r2SCAN shifted to the HSE06 gap gives Ba₄La₂Ti₃Nb₂O₁₈ in R3̄m, rhombohedral a refractive index at long wavelengths of 2.21, an electronic permittivity of 4.87, a refractive index at 589 nm of 2.28, a birefringence at long wavelengths of 0.073, a birefringence at 589 nm of 0.081 and a Abbe number of 24. r2SCAN+rVV10 gives UOAt in P4/nmm, tetragonal a nearest neighbours (U–O) of 2.37 Å and a nearest neighbours (U–At) of 3.47 Å.